First-principles data

1. wurtzite magnesium telluride, Al replacing Mg, site fraction 1/18: GGA-PBE substitution energy 2.12 eV
2. NbWSe₄ in P-6m2, #187, vanadium replacing W, site fraction 1/4: PET-OMAD-S (machine-learned potential) (remark: doubtful: it includes the strain energy of another functional's geometry) substitution energy -0.56 eV
3. alpha-anhydrous cadmium sulfate in Pmn2₁, #31, In replacing Cd, site fraction 1/4: r²SCAN (remark: doubtful: it includes the strain energy of another functional's geometry) substitution energy 1.21 eV
4. SrPt₂ in Fd-3m, #227, La replacing Sr, site fraction 1/8: GGA-PBE substitution energy -0.69 eV
5. Sr3LaSi8 in R32, Ga substituting for Si (site 1 of 2), 1 in 16: GGA-PBE substitution energy -0.24 eV
6. InGaN₂ in Cm, #8, C replacing N (site 6 of 6), site fraction 1/18: PET-OMat-S (machine-learned potential) substitution energy 2.75 eV
7. nevskite (bismuth monoselenide), Pb replacing Bi (site 1 of 3), site fraction 1/18: LDA (remark: doubtful: it includes the strain energy of another functional's geometry) substitution energy 0.45 eV
8. MgZnSe₂ in P3m1, #156, Br replacing Se (next to 1 Mg and 3 Zn), -0.8% (0001) epitaxial strain, dopant fraction 1/18: r²SCAN (remark: doubtful: it includes the strain energy of another functional's geometry) substitution energy 1.71 eV
9. SnSiC₂ in P3m1, #156, Ga replacing Si (site 1 of 2), site fraction 1/8: GGA-PBEsol (remark: doubtful) substitution energy 1.47 eV
10. Sc2PCl3 in P4/mmm, Pb substituting for Sc, 1 in 8: GGA-PBE (remark: doubtful: it includes the strain energy of another functional's geometry) substitution energy 4.18 eV
11. stishovite (silicon(IV) oxide) in P4₂/mnm, #136, Ag replacing Si, site fraction 1/8: r²SCAN (remark: doubtful) substitution energy 11.21 eV
12. Li2Si in R-3m, In substituting for Si, 1 in 8: GGA-PBE (remark: doubtful: it includes the strain energy of another functional's geometry) substitution energy 0.38 eV
13. MgSiTe₃ in R3m, #160, Bi replacing Si, site fraction 1/7: r²SCAN (remark: doubtful: it includes the strain energy of another functional's geometry) substitution energy -0.15 eV
14. Mg₂ZnO₃ in P2/m, #10, Li replacing Zn, site fraction 1/8: PBE+D3(BJ) (remark: doubtful: it includes the strain energy of another functional's geometry) substitution energy -0.16 eV
15. K4PCl in R-3m, S substituting for P, 1 in 4: PBE+D4 (remark: doubtful: it includes the strain energy of another functional's geometry) substitution energy -2.43 eV
16. TaMoSe₄ in P-6m2, #187, Nb replacing Ta, site fraction 1/4: MACE-MPA-0 (machine-learned potential) (remark: doubtful: it includes the strain energy of another functional's geometry) substitution energy -0.17 eV